Calculated properties

compound & symmetry & case & theory & remark & result \\
\hline
NbAs$_2$ & C2/m & initial structure: C2 & r²SCAN & - & shortest distance from Nb to another atom 2.668 Å \\
CClSb & I4mm & - & r2SCAN+D3(BJ) & - & energy of formation 1.11 eV per atom \\
C$_2$H$_6$N$_{10}$S$_2$ & P$\bar{1}$ & - & HSE06+BSE & - & binding energy of the lowest direct exciton 1.331 eV; energy of the lowest bright exciton 2.186 eV \\
Ba2GaTaO6 & I4/mmm & on the lattice of Sr2GaTaO6 & GGA-PBEsol & - & static permittivity 21.3 \\
C$_6$H$_2$Cl$_2$O$_4$ & P2$_1$/c & P = 1.5 GPa & PBEsol+D3(BJ) & - & mean electron mass 2.17 electron masses \\
Zr$_4$NiPt$_3$Ge$_4$ & Pm & +3% axial strain in the [010] direction & r²SCAN & - & density of states within about 0.4 eV of the Fermi level 0.326 states/eV per atom; energy relative to the unstrained cell 8.636 meV/atom; uniaxial stress, positive in tension 5.567 GPa \\
C10H10Cl2CdN6O2 & P-1 & - & HSE12s & - & calculated band gap 3.95 eV \\
Sn2In2Te5 & P3m1 & P3m1 order with 36% unlike pairs & HSE & doubtful: it includes the strain energy of another functional's geometry & energy relative to the P-3m1 order with 29% unlike pairs 0.532 meV/atom \\
α-KrF$_2$ & - & - & LDA & - & mean electron mass 0.82 electron masses \\
MnIr2Al3 & P4/mmm & - & WC & - & density of states within about 0.2 eV of the Fermi level 0.449 states/eV per atom; spin polarisation near the Fermi level -73.19 %; largest spin moment on one atom 1.589 μB \\
AuAgNi$_6$In$_4$ & P3m1 & - & MACE-MPA-0 (machine-learned potential) & - & elastic constant C11 163.0 GPa; elastic constant C12 134.3 GPa; elastic constant C13 71.81 GPa; elastic constant C33 148.4 GPa; elastic constant C44 -17.18 GPa \\
AgCu$_2$MnSe$_4$ & Ama2 & - & OFR2 & doubtful: it includes the strain energy of another functional's geometry & energy relative to the I-42m order 13.56 meV/atom \\
PdNiGe$_2$ & P2$_1$/m & -1.2% axial strain in the [001] direction & rev-vdW-DF2 & - & volume 15.3 Å³ per atom \\
CaIr$_2$In$_2$ & P2$_1$/m & - & r²SCAN & - & volume 22.1 Å³ per atom \\
Zr3PtNiAgAl3 & P-6 & - & r²SCAN & - & elastic constant C33 174.0 GPa; elastic constant C44 92.53 GPa; Poisson's ratio (Hill average) 0.318; longitudinal speed of sound in a polycrystal 5.398 km/s; transverse speed of sound in a polycrystal 2.786 km/s; elastic Debye temperature 358.2 K \\
ScIrCoSn & F$\bar{4}$3m & - & r²SCAN & - & lattice constant a 6.360 Å; density 10.71 g/cm³; mean distance to the nearest neighbour 2.754 Å \\